First-principles data

TaTiC2 in #12, under uniaxial strain of +0.75% in the [001] direction | GGA-PBEsol | calculated band gap: 0.00 eV